1. monoclinic Y₆Dy₉H₄O₁₅F₁₁ (Cm, no. 8), calcium substituting for dysprosium: r2SCAN, against HSE06's band edges (remark: 4f levels left out) defect's donor level, below the conduction-band bottom 3.25 eV, defect's acceptor level, above the valence-band top 2.35 eV, defect's deepest level, from the nearer band edge 2.35 eV
2. monoclinic Zn₃Mg₄O₇ (C2/m, no. 12), hydrogen interstitial: r2SCAN, against HSE06's band edges defect's donor level, below the conduction-band bottom 0.28 eV, defect's deepest level, from the nearer band edge 0.28 eV, defect's acceptor level, above the valence-band top 3.81 eV, formation energy of interstitial H⁺ at the valence-band top, from H2 gas -0.39 eV